Calculated properties

| Formula | Space group | System | experimental value | Functional | Remark | Result |
|---|---|---|---|---|---|---|
| Rb<sub>2</sub>MgSiSe<sub>4</sub> | Fddd | - | - | r2SCAN+rVV10 | - | volume 31.8 Å³ per atom |
| FeIn<sub>2</sub>GaTe<sub>4</sub> | C2 | - | - | r2SCAN+rVV10 | - | largest atomic moment 3.53 μB; magnetisation 0.00 T; lead of parallel spins over the best other order -77 meV per magnetic atom |
| SnS8F2 | P1 | - | - | DFT-r2SCAN | - | volume 25.1 Å³ per atom |
| sodium orthovanadate | Pmn2<sub>1</sub> | - | Na3VO4 (cubic): density = 2.722 g/cm³ | DFT-r2SCAN | - | density 2.60 g/cm³; energy above competing phases -101 meV/atom; cohesive energy 4.75 eV/atom |
| Cs3CuTiS4 | P2/c | - | - | DFT-r2SCAN | - | net magnetic moment 0.00 μB per atom |
| ThRu2Ge2 | I4/mmm | - | - | DFT-PBEsol | - | resistivity at 300 K 22.7 μΩ cm |
| K3CuMo2O8 | C2/c | - | - | DFT-r2SCAN | - | volume 16.7 Å³ per atom |
| Zr2SnC MAX phase | P63/mmc | - | linear thermal expansion coefficient = 8.3 10⁻⁶/K (211 MAX phase, polycrystal, dilatometry) | DFT-PBEsol | - | mean linear thermal expansion at 300 K in the full quasi-harmonic approximation by PBEsol 7.6 10⁻⁶/K; share of the other modes' expansion at 300 K that stiffening modes cancel, by PBEsol 0.0 %; mismatch with 8 × 10⁻⁶/K of the mean linear thermal expansion from 300 to 1000 K by PBEsol 0.2 10⁻⁶/K |
| PbB2O2F4 | P1 | - | - | DFT-r2SCAN | - | largest coupling of a longitudinal thickness vibration 10.1 %; largest longitudinal piezoelectric strain coefficient 25.0 pC/N; largest longitudinal piezoelectric stress coefficient 0.65 C/m²; largest transverse coefficient e31,f of a clamped film 0.66 C/m²; largest longitudinal piezoelectric voltage coefficient 237.3 mV m/N; largest harvesting figure e31,f²/ε 3.6 GPa |
| CsRbBr6 | I422 | - | - | an independent-particle absorption spectrum (r2SCAN, shifted to HSE06's gap) | - | birefringence at 589 nm 1.079; refractive index at 589 nm 2.37; calculated height of the onset of absorption above the band gap 0.00 eV |
| LaIr<sub>2</sub>Ge<sub>2</sub> | I4/mmm | - | - | DFT-r2SCAN | - | resistivity at 300 K of a square wire 8 nm wide in r2SCAN 17.0 μΩ cm |
| erbium aluminate | Pnma | - | - | r2SCAN, of the electrons alone, at long wavelengths | - | refractive index 1.945; birefringence 0.035 |
| HgNbS<sub>2</sub> | Pmc2<sub>1</sub> | - | - | r2SCAN+rVV10 | - | least plasma energy over polarisations 1.13 eV; share of sunlight that a flat surface absorbs 61 %; plasmonic quality −ε1/ε2 at 633 nm 0.00; reflectance at 633 nm 21 % |
| rhombohedral K3TbCl6 | R3, #146 | - | - | DFT-HSE06 | 4f levels left out | calculated band gap 6.79 eV |
| Si<sub>5</sub>H<sub>4</sub> | Imma | - | - | r2SCAN+rVV10 | - | calculated band gap 1.59 eV |
| KB5C | Pm | - | - | DFT-r2SCAN | - | electronic permittivity 5.74; lowest optical vibration at Γ 174 cm⁻¹; highest vibration at Γ, with the longitudinal shift 1258 cm⁻¹ |
| Pd<sub>4</sub>ZnAl<sub>3</sub> | R-3m | - | - | DFT-PBEsol | - | density 8.49 g/cm³; states at Fermi level 0.35 per eV per atom |
| vacancy-ordered double perovskite rubidium hexabromoplatinate | - | - | - | DFT-HSE06 | - | calculated least direct gap 2.11 eV |
| two-layer pseudowollastonite (calcium metasilicate) | - | - | - | HSE06, on the structure from r2SCAN | - | electronic permittivity in HSE06 2.63 |
| Sm<sub>2</sub>O<sub>2</sub>Te | I4/mmm | temperature: 300 | - | DFT-PBEsol | - | lattice thermal conductivity in its best direction at 300 K by the Boltzmann equation in PBEsol 7.85 W/(m K); mean lattice thermal conductivity with one isotope of each element at 300 K by the Boltzmann equation in PBEsol 6.26 W/(m K); share of the heat-carrying phonons' scattering that is by four-phonon collisions at 300 K by the Boltzmann equation in PBEsol 14 %; free path beyond which half of the heat is carried at 300 K by the Boltzmann equation in PBEsol 11.2 nm |
| lithium metasilicate | Cmc2<sub>1</sub> | gap: G0W0 | - | the Bethe-Salpeter equation (on r2SCAN's bands) | - | binding energy of the lowest singlet exciton by the Bethe-Salpeter equation 1.239 eV; height of the first bright exciton above the lowest singlet 0.000 meV; separation of the lowest singlet from the first that isn't dark 0.000 meV; total oscillator strength of the first bright exciton 0.57 per nm³; best-polarised oscillator strength of the first bright exciton 1.7 per nm³; height of the lowest singlet exciton above the lowest triplet 237.7 meV |
| K<sub>3</sub>InF<sub>6</sub> | R-3 | - | - | DFT-r2SCAN | - | electronic permittivity 1.95; lowest optical vibration at Γ 61 cm⁻¹; highest vibration at Γ, with the longitudinal shift 492 cm⁻¹; mean frequency of the polar vibrations 115 cm⁻¹ |
| Cu2ZnAl | Fm-3m | - | - | DFT-PBE | - | volume 13.1 Å³ per atom |
| chromium(III) fluoride | R-3c | - | density = 3.8 g/cm³ (288 to 298 K) | r2SCAN+U | - | density 3.90 g/cm³; energy above competing phases -220 meV/atom |
| HfMo<sub>8</sub>Ga | P-1 | nonmagnetic calculation | - | DFT-r2SCAN | - | density 10.56 g/cm³; cohesive energy 5.47 eV/atom; states at Fermi level 0.53 per eV per atom |
| CsCl-type CaTl | - | wavelength: 555, thickness: 10 | - | PBEsol, from the optical spectrum | - | plasma energy of the free electrons 6.43 eV |
| LiH<sub>2</sub>SeI | Pmma | - | - | DFT-HSE06 | - | calculated least direct gap 4.54 eV |
| Ti<sub>2</sub>Re | P-3m1 | - | - | DFT-PBEsol | - | coherence length without defects 791 nm; product of λ and the phonons' mean square energy 244 meV²; London penetration depth without defects 51 nm; logarithmic mean energy of the phonons that couple 20.7 meV |
| niobium oxytrichloride | P-42<sub>1</sub>m | - | - | DFT-HSE06 | - | calculated band gap 4.11 eV |
| BiSbCl<sub>4</sub> | P1 | - | - | r2SCAN+rVV10 | - | density 4.66 g/cm³; energy above competing phases 100 meV/atom; cohesive energy 2.72 eV/atom |
| AgI | Fm-3m | - | - | r2SCAN+rVV10 | - | lowest optical vibration 67 cm⁻¹; highest vibration at Γ, with the longitudinal shift 102 cm⁻¹; frequency of Ag in step with its own copies 59 cm⁻¹ |
| Mg<sub>2</sub>Rh<sub>4</sub>PdB<sub>2</sub>As | P4/mbm | - | - | PBEsol, at 300 K with vibrations | - | volume at 300 K with vibrations by PBEsol 12.99 Å³ per atom |